Calculated properties

r²SCAN+rVV10 predicts that the reaction SiHCl3(g) → SiHCl2* + Cl* (dissociative adsorption; SiHCl2 goes to the Ge atom and Cl to the Ga atom) at the two atoms of one dimer (bare Ge and bare Ga) on otherwise H-covered Ge(001) with a (2×1) reconstruction (2.56 nm² simulation cell) (remark: not checked against measurements) has an E_ads before reaction (negative = bound) of -0.50 eV and an E(product) − E(separated reactants) of -1.29 eV.

HSE06-D3(BJ)//r²SCAN+rVV10 gives the etch step (*Si)(*SiH)2SiBr + HBr(g) → (*SiH)2SiBr2 + *SiH (HBr breaking the Si-Si back bond) on Si(110), with one H on each top Si atom (1.25 nm² cell) (remark: not checked against measurements) an adsorption energy E_ads before reaction (negative = exothermic) of -0.27 eV and an energy change on forming the product from the separated reactants of -0.38 eV.

DFT-r2SCAN gives a defect pair of a zinc dopant on an aluminum site and a zirconium dopant on an aluminum site in AlN (charge state 0) a net Bader charge of one nitrogen atom located 1.3 Å from the centre of the defect of -2.03 e, a net Bader charge of one nitrogen atom located 2.2 Å from the centre of the defect of -2.21 e, a 2-atom average of the N net atomic charge (Bader) at 2.5 Å from the defect center of -2.25 e, a 2-atom average of the N net atomic charge (Bader) at 3.2 Å from the defect center of -2.21 e, a net Bader charge of one nitrogen atom located 3.4 Å from the centre of the defect of -2.25 e and a 2-atom average of the Al net atomic charge (Bader) at 3.9 Å from the defect center of 2.42 e.

DFT-r2SCAN gives a Ga atom (bonded to 5 O; 3.50 Å from the defect) at an O vacancy with one H 3.0 Å away (charge -1; as H on metal; the missing O was bonded to 3 Ga; the metals nearest to the vacant site are Ga at 1.0 Å, Ga at 1.8 Å, Ga at 2.5 Å, Ga at 3.0 Å and Ga at 3.2 Å) in amorphous Ga2O3 (remark: not checked against measurements; a learned potential made the glass; metals trap two of the electrons; includes a lasting rearrangement of the glass; without the cell's charged background, about 0.2 eV higher per unit of positive charge; with the core hole its sign may differ) an initial-state Ga 1s binding energy relative to the average for gallium in the defect-free film of -0.24 eV and a change in the atom's initial-state Ga 1s binding energy on introducing the defect of -0.15 eV.

harmonic transition-state theory on optB88-vdW//rev-vdW-DF2 predicts that the reaction AlCpCl* → Al(Cp)* + Cl* on Al-terminated D023-ZrAl3(110) (remark: the same calculation in rev-vdW-DF2 missed its lab check on barriers) has a log₁₀ of the forward rate constant k_f (s⁻¹) at 200 °C of 11.3, a log₁₀ of the forward rate constant k_f (s⁻¹) at 300 °C of 11.6, a log₁₀ of the forward rate constant k_f (s⁻¹) at 400 °C of 11.8 and a base-10 logarithm of the per-site reverse rate constant in s⁻¹ at 300 °C and unit coverages of 11.5.

DFT-r2SCAN predicts that an O atom (bonded to 1 Ga and 3 Zn; 3.96 Å from the defect) at an O vacancy holding one H (charge +1; as H on metal; the missing O was bonded to 1 Ga and 3 Zn; nearest metals Ga at 1.7 Å, Zn at 2.0 Å, Zn at 2.1 Å, Zn at 2.6 Å and Zn at 3.4 Å) in amorphous In-Ga-Zn oxide (In:Ga:Zn = 1:3:6) (remark: not checked against measurements; a learned potential made the glass; without the cell's charged background, about 0.2 eV higher per unit of positive charge; with the core hole its sign may differ) has an initial-state O 1s binding energy relative to the average for oxygen in the defect-free film of 0.13 eV and a change in the atom's initial-state O 1s binding energy on introducing the defect of -0.17 eV.

RPBE//rev-vdW-DF2 gives HCl on Al/Co-terminated CoAl(110) with 7.7 preadsorbed Cl atoms/nm² (periodic surface cell of 0.91 square nanometres) (remark: the same calculation in rev-vdW-DF2 missed its lab check on clean surfaces) an adsorption energy, with more negative values meaning stronger binding of 0.11 eV and a shift in adsorption energy vs. the clean surface (positive if weaker) of 0.12 eV.

rev-vdW-DF2 predicts that the band of the skeletal bend at C bonded to three C and Ru (the lower in wavenumber of 2 such; one mode per cell) at the reacting site after the step Ru(dmbd)(CO)3 → Ru(dmbd)(CO)2* + CO (dmbd = 2,3-dimethylbutadiene) on hydroxylated α-Al₂O₃(0001) surface with 15.3 bridging OH groups per nm² (slab model with a cell area of 1.4 nm²) (remark: not checked against measurements; the product may have lower forms) has a surface-normal component of the infrared intensity per cell of 6.1 km/mol.

PBEsol on r²SCAN+rVV10 geometries gives Zr in place of Zn at the 180° domain wall on (21-30) in wurtzite ZnO (an IDB* with a kink every 2½ cells, whose step moves those kinks, charge +2, one defect per 89 Å² of wall) (remark: not checked against measurements; uncorrected for its images' field, which can attract the wall) a barrier to the wall stepping through the defect in the more favourable direction of 0.090 eV, an activation energy for the domain wall to step through the defect (harder direction) of 0.091 eV, a ΔE_barrier for the DW to pass the defect, overall, easier direction of 0.741 eV and a highest overall energy barrier for domain-wall motion past the defect in the harder direction of 0.742 eV.

r²SCAN+rVV10 predicts that a w-Al₀.₆₇Sc₀.₃₃N(0001) capacitor (Mo(110) electrodes, shorted, V = 0) (8 cation planes thick, ordered alloy with zigzag chains of the rarer cation, bcc Mo strained to fit the film, abrupt single-domain model, with Al in place of all the outermost cations at its top interface, polarized away from the top interface, at the interface that the polarization points toward) (remark: not checked against measurements) has an out-of-plane separation Δz between the film's outermost cations and the electrode's terminating plane of 2.59 angstrom, an out-of-plane buckling of the electrode's atomic layer adjacent to the film of 0.45 angstrom, an areal Bader charge density of the nearer half of the electrode of -3.21 e/nm², an average Bader charge of the film's outermost N atoms of -2.21 e and a furthest extent of the film's nitrogen beyond its last cation layer towards the electrode of -0.31 angstrom.

r²SCAN on a learned potential's geometries predicts that an additional H atom in a-Ru₇₀Ta₃₀ (mean of the model structures) (remark: a learned potential made the glass) has a mean hop length along the easiest endless path of 1.3 angstrom.

r²SCAN+rVV10 predicts that the reaction S-S + CH3OH → S-OCH3 + H-S of one molecule with one S-S bond in a-GeS₂ (at one 2.06 Å bond picked for a low transition state, with the attacked S bonded to 1 S and 1 Ge, and the leaving S to 1 S and 1 Ge at an angle of 93° to the bond, in the product) (remark: a learned potential made the glass) has a Bader atomic charge Q of the attacked sulfur centre of 0.23 e, a q_Bader(leaving S) of -0.33 e, a partial charge (Bader) on the molecule's O of -1.08 e and a q_Bader(transferred H) of 0.02 e.